compound; space group; theory; result
La3MgPt; C2/m; r²SCAN; "nearest neighbours (Mg–Mg) 2.89 Å; nearest neighbours (La–Pt) 3.00 Å"
Y8Ge3Te4Se; #166; r2SCAN+rVV10; volume 27.1 Å³ per atom
TlSbB2O6; #9; r²SCAN; volume 12.8 Å³ per atom
Mn7Si3O14; #4; r2SCAN+U shifted to the HSE06 gap; "refractive index at 589 nm (at 5° from c) 2.02; refractive index at 589 nm (along b) 2.06; refractive index at 589 nm (nearly perpendicular to the bc plane) 2.14"
KPuO2(CO3); P63/mmc; r2SCAN+U; "electrons per atom (filled shells, K 3p) 6.0; band centre from the valence band top (filled shells, K 3p) -12.26 eV; electrons per atom (filled shells, Pu 6d) 1.4; band centre from the valence band top (filled shells, Pu 6d) -3.93 eV; electrons per atom (filled shells, Pu 5f) 5.1; band centre from the valence band top (filled shells, Pu 5f) -0.98 eV"
TaNbRhAu; P4mm; r²SCAN; "wavelength (dip in reflectance) 740 nm; reflectance (dip in reflectance) 52 %"
RuIrF6; #148; r²SCAN; "electrons per atom (filled shells, Ru 4d) 6.0; band centre from the valence band top (filled shells, Ru 4d) -2.25 eV; electrons per atom (filled shells, Ir 5d) 6.9; band centre from the valence band top (filled shells, Ir 5d) -2.33 eV; electrons per atom (filled shells, F 2p) 5.5; band centre from the valence band top (filled shells, F 2p) -5.94 eV"
ScInWO6; P-31c; r²SCAN; "quadrupole coupling size (In) 16.5 MHz; highest NQR line (In) 2.76 MHz; field gradient Vzz (W) 7.94 ×10²¹ V/m²; field gradient's asymmetry (W) 0.00; field gradient Vzz (O) 4.62 ×10²¹ V/m²; field gradient's asymmetry (O) 0.49"